First-principles data

SrFe₂P₂ in I4/mmm, on the lattice of SrFe2As2 by DFT-PBEsol -> mean distance to the nearest neighbour 2.436 Å, mean distance from the P site to its 4 nearest neighbours 2.220 Å
GeSi₂O₆ in C222, +3% biaxial strain in the (010) plane, other dimensions held by DFT-PBEsol -> mean distance to the nearest neighbour 1.653 Å, shortest distance from Si to its first shell of neighbours 1.639 Å, longest distance from Si to its first shell of neighbours 1.644 Å